First-principles data

We ran r2SCAN on HfBr (space group R-3m) and found that its magnetic moment is 0.00 μB per atom.
When La2GaN3 (space group C2/c) is calculated with r2SCAN+rVV10, averaged at 300 K, the mean hole effective mass mh* is 1.14 m_e.
When ordered Cd0.2Zn0.8O (space group Cmc2_1) is calculated with r2SCAN, the V/N is 12.6 A^3/atom.
When La2Pb5 (space group Cmmm) is calculated with r2SCAN+rVV10, the formation energy from the elements is -0.62 eV per atom.
When Bi7Cu16TaO32 (space group C2) is calculated with HSEsol (remark: the magnetic order is undecided), the max. atomic moment is 0.70 Bohr magnetons and the volume magnetization μ0M is 0.00 T.
We ran r2SCAN+rVV10 on CsHgScTe3 (space group Cmcm) and found that its V/N is 34.9 A^3/atom.
When the Hf4NiGa (102) surface (space group P4/mcc) is calculated with r2SCAN, the specific surface energy is 2.08 J/m².
We ran r2SCAN on a B interstitial defect in pentatitanium trisilicide (space group P6_3/mcm) and found that its binding energy for single-B insertion is 1.07 eV, its relaxation volume of one B interstitial is 3.4 Å^3 and its Δμ_tot of the cell upon incorporation of a single B atom is 0.05 Bohr magnetons.
When ZnSiN2 (space group Pmc21) is calculated with HSE06, the calculated Eg (direct) is 4.24 eV.
We ran r2SCAN on the NbMo4Si3 (301) surface (space group I4/mcm) and found that its WF is 4.32 eV.
When the InAsTe3 (100) surface (space group C2/m) is calculated with r2SCAN, the specific surface energy is 0.08 J/m².
We ran r2SCAN on La28CoPd11 (space group Cm) and found that its V/N is 30.6 A^3/atom.
When a neutral Sc-site vacancy in Sc5Co2In4 (space group Pbam) (scandium-rich environment) is calculated with r2SCAN, the ΔEf is 1.74 eV.
We ran r2SCAN+rVV10 on BaAl2O(BO3)2 (space group R32) and found that its V/N is 14.8 A^3/atom.
When the Ba2InRuO6 (0001) surface (space group P-3m1) is calculated with r2SCAN, the specific surface energy is 1.21 J/m².
When a Pt atom occupying a Si lattice site in wurtzite carborundum is calculated with the study of a defect in DD-RSH-CAM (with r2SCAN's lattice and size correction), the donor level below the CBM (DD-RSH-CAM) is 2.27 eV, the defect acceptor ionization energy EA − EV from DD-RSH-CAM is 1.86 eV and the depth of the deepest CTL from the closest band edge (DD-RSH-CAM functional) is 1.58 eV.
When U2Pt3Al (space group P6_3/mmc) is calculated with r2SCAN, the max. atomic moment is 2.01 Bohr magnetons, the volume magnetization μ0M is 0.00 T, the spin polarization ratio at the Fermi energy (absolute value) is 0.00 % and the FM stabilisation energy against the most favourable competing order is -99 meV per magnetic atom.
We ran r2SCAN on BaPdGa (space group P213) and found that its bulk modulus B0 is 49 GPa.
When W15Rh48Cu (space group Fmm2) is calculated with r2SCAN, the shear modulus μ is 145 GPa and the modulus of elasticity in tension is 377 GPa.
We ran PBEsol on Dy4Cd (space group I4/mmm) and found that its mean formation energy of a set of vacancies is 1.68 eV.
We ran HSE06 on zinc(II) fluoride (space group Pbcn) and found that its calculated energy band gap is 6.29 eV. Experimentally, ZnF2 (P42/mnm) has a band gap of 7.0 eV.
We ran r2SCAN+rVV10 on Y2C2Te (space group C2/c) and found that its shear modulus μ is 40 GPa and its modulus of elasticity in tension is 103 GPa.
When CuIn3As2Se2 (space group P-4m2) is calculated with r2SCAN+rVV10, the magnetic moment is 0.00 μB per atom.
We ran r2SCAN+rVV10 on As2P2S7 (space group P2_1/c) and found that its formation energy from the elements is -0.23 eV per atom.